Computed values

According to r2SCAN+rVV10, the Pm$\bar{3}$m Ba$_{3}$SnO(100)/I$\bar{4}$2d ZnSnAs$_{2}$(100) interface (remark: this method failed a lab check: work of separation) has an ideal work of separation of 1.44 J m⁻².

According to HSE06 with r2SCAN's spin-orbit shift, a MoS$_{2}$/MoSi$_{2}$N$_{4}$ heterobilayer has a calculated bandgap of MoSi$_{2}$N$_{4}$ of 2.396 eV and a calculated bandgap of MoS$_{2}$ of 2.074 eV.

At the r2SCAN+rVV10 level, Pt(001) on LaOBr(001) (matlockite structure) shows an interfacial separation of 2.53 Å.

At the r2SCAN+rVV10 level, C2/c Bi2Se3O10(110) on P3121 Se(10-10) shows an ideal work of separation of 0.19 J m⁻², a closest atomic contact across the interface of 2.86 Å and a potential step due to the interface dipole of 0.27 eV.

At the r2SCAN+rVV10 with HSE06 band edges level, a P4$_{2}$/nmc ZrO$_{2}$(101)/I4$_{1}$/amd TaBO$_{4}$(100) stack shows a hole barrier from ZrO$_{2}$ into TaBO$_{4}$ of -0.41 eV and an electron barrier from TaBO$_{4}$ into ZrO$_{2}$ of -0.01 eV.

According to DFT-HSE06, a P$\bar{4}$m2 AlGaAs$_{2}$(001) [zincblende (100)]/F$\bar{4}$3m BeTe(100) stack, coincidence cell 2 (remark: not checked against measurements) has a hole barrier from AlGaAs$_{2}$ into BeTe of -0.40 eV and an electron barrier from BeTe into AlGaAs$_{2}$ of -1.02 eV.

According to r2SCAN+rVV10, a Ru(0001)/corundum-structured In$_{2}$O$_{3}$(01$\bar{1}$2) stack has an interfacial separation of 1.92 Å.

According to r2SCAN+rVV10 with HSE06 band edges, monolayer ZrNCl in contact with TiN(110) (remark: the sheet didn't stay whole; this method failed a lab check: a barrier's change between two contacts, against spectra) has an n-type SBH of -0.11 eV and a p-type SBH of 2.991 eV.

According to r2SCAN with HSE06 band edges, the SiGe(110)/Mo$_{2}$C interface (remark: this method failed its lab check) has an n-type SBH of 0.65 eV and a p-type SBH of 0.38 eV.

According to r2SCAN+rVV10, PtTeSe on SnSe2 has an interlayer binding energy of 14.02 meV/Å², an interlayer spacing of 3.387 Å and an interface dipole barrier of 0.088 eV.

According to r2SCAN+rVV10 with HSE06 band edges, I4/mcm CuAl2(211) on F-43m CdTe(110) (remark: this method failed a lab check: a barrier's change between two metals on one substrate) has an n-type SBH of 0.07 eV and a p-type SBH of 1.22 eV.

At the r2SCAN+rVV10 level, Fm-3m Ir(110) on P63mc AlN(11-20) shows a closest atomic contact across the interface of 2.07 Å and a potential step due to the interface dipole of 0.81 eV.

At the r2SCAN+rVV10 level, F-43m CdSe(110) on P42/mnm GeO2(110) shows an ideal work of separation of 0.92 J m⁻², a closest atomic contact across the interface of 2.24 Å and a potential step due to the interface dipole of -1.04 eV.

According to r2SCAN+rVV10 with HSE06 band edges, a Pm$\bar{3}$m TbMg(111)/P$\bar{3}$m1 La$_{2}$O$_{3}$(0001) Schottky contact (remark: this method failed a lab check: a barrier's change between two metals on one substrate; 4f levels left out) has an n-type SBH of 1.12 eV and a p-type SBH of 4.15 eV.

According to DFT-r2SCAN, Y2Au on AlSb(001) has a γ$_{int}$ of -0.34 J m⁻².

According to r2SCAN+rVV10 with HSE06 band edges, a Pm$\bar{3}$m TlCl(110)/I$\bar{4}$2d CuAlSe$_{2}$(110) stack has a hole barrier from TlCl into CuAlSe$_{2}$ of -1.52 eV and an electron barrier from CuAlSe$_{2}$ into TlCl of -1.56 eV.

At the r2SCAN+rVV10 with HSE06 band edges level, a P$\bar{3}$m1 La$_{2}$O$_{3}$(0001)/P$\bar{3}$m1 Ag$_{2}$BaS$_{2}$(0001) stack shows a hole barrier from La$_{2}$O$_{3}$ into Ag$_{2}$BaS$_{2}$ of -1.72 eV and an electron barrier from Ag$_{2}$BaS$_{2}$ into La$_{2}$O$_{3}$ of 1.56 eV.

At the r2SCAN with HSE06 band edges level, the crystalline Nb$_{3}$Al/a-ZrO$_{2}$ interface, interfacial oxygen 4.5 nm⁻² (remark: a learned potential made the glass; doubtful) shows a p-type SBH of 4.005 eV.

According to r2SCAN+rVV10 with HSE06 band edges, Au(111) on NaCl(001) (rock salt structure) has an n-type SBH of 3.73 eV.

According to r2SCAN+rVV10 with HSE06 band edges, a Pd(001)/BeAl$_{2}$O$_{4}$(101) stack has an n-type SBH of 5.23 eV.

At the r2SCAN+rVV10 with HSE06 band edges level, monolayer PtS$_{2}$ in contact with Cr(100) (remark: the sheet didn't stay whole; this method failed a lab check: a barrier's change between two contacts, against spectra) shows an n-type SBH of 1.867 eV and a p-type SBH of 0.783 eV.

According to a dielectric-dependent hybrid+SOC, PbZrO3/Sr0.5Ca0.5ZrO3 on PbZrO3(001) (remark: this method failed a lab check: barrier for electrons) has an electron barrier from PbZrO$_{3}$ into Sr$_{0.5}$Ca$_{0.5}$ZrO$_{3}$ of 1.198 eV.

At the r2SCAN+rVV10 level, tetragonal copper tungsten sulfide (001) grown on tetragonal copper zinc germanium sulfide (001) shows an ideal work of separation of 0.69 J m⁻², a closest atomic contact across the interface of 2.30 Å and a potential step due to the interface dipole of -0.65 eV.

According to r2SCAN+rVV10 with HSE06 band edges, a F$\bar{4}$3m SiC(110)/P$\bar{4}$m2 Ga$_{2}$AsP(112) [zincblende (110)] stack has a hole barrier from SiC into Ga$_{2}$AsP of -1.41 eV and an electron barrier from Ga$_{2}$AsP into SiC of -0.94 eV.

At the r2SCAN with HSE06 band edges level, the Si(111)/Ir$_{2}$Si interface, with segregated Se (remark: this method failed its lab check) shows an n-type SBH of 0.58 eV and a p-type SBH of 0.54 eV.

At the r2SCAN+rVV10 level, the R$\bar{3}$m RbLuSe$_{2}$(0001)/I4/mmm Ba$_{2}$HfS$_{4}$(001) interface shows an ideal work of separation of 0.23 J m⁻², a closest atomic contact across the interface of 3.39 Å and a potential step due to the interface dipole of -1.49 eV.

According to r2SCAN+rVV10 with HSE06 band edges, P-3m1 Ta2C(10-10) on Cm B4C(010) (remark: this method failed a lab check: a barrier's change between two metals on one substrate) has an n-type SBH of 2.13 eV and a p-type SBH of 1.65 eV.

According to a dielectric-dependent hybrid+SOC, LaScO3/Ba0.5Pb0.5TiO3 on Ba0.5Pb0.5TiO3(001) (remark: this method failed a lab check: barrier for electrons) has an electron barrier from LaScO$_{3}$ into Ba$_{0.5}$Pb$_{0.5}$TiO$_{3}$ of -2.873 eV.

At the r2SCAN+rVV10 level, a TiAl(101)/baddeleyite-structured HfO$_{2}$(111) stack (remark: this method failed a lab check: a work of adhesion's change between two substrates) shows an ideal work of separation of 1.63 J m⁻², a work of adhesion W$_{ad}$ (at most 2γ_metal) of 1.63 J m⁻² and a wetting angle θ of 102 deg.

According to dielectric-dependent PBE0, a film of a-Sc$_{0.6}$Si$_{0.4}$O$_{1.03}$N$_{0.44}$ on SiGe$_{3}$ (remark: a learned potential made the glass; this method failed its lab check) has a calculated electronic band gap of the insulating layer of 5.288 eV.

According to r2SCAN with HSE06 band edges, the Ge(111)/OsO$_{2}$ interface (remark: this method failed its lab check) has an n-type SBH of 0.28 eV and a p-type SBH of 0.37 eV.

At the r2SCAN with HSE06 band edges level, amorphous SiO2 on 3C-SiC(001) (remark: a learned potential made the glass; this method missed its lab check) shows a valence band offset (hole barrier) of 1.68 eV and a barrier from the valence band of 3C-SiC to the conduction band of SiO$_{2}$ of 4.88 eV. In experiments on the interface of SiO2 with SiC (3C), the valence band offset is 2.9 eV (SiC's edge is the higher).